Simulation summary

According to r2SCAN, monoclinic MoHf3Sc2N6 (C2/m, No. 12) has a calculated density of 9.91 g cm⁻³, an energy above the lowest-energy combination of other phases of 13 meV atom⁻¹, an atomisation energy per atom of 6.95 eV per atom and a N(EF) of 0.03 per eV per atom.
According to HSE06, tetragonal V5S4 (I4/m, No. 87) has a calculated direct gap Eg^dir of 1.05 eV.